Simulation summary

compound	symmetry	system	functional	density of states within about 0.2 eV of the Fermi level [states/eV per atom]
YNi2B2C	I4/mmm	at 5 GPa	DFT (PBE)	0.487